Calculated properties

According to DFT (r2SCAN), the Pd–AlP(110) interface has an interface energy per unit area of -1.65 J m-2.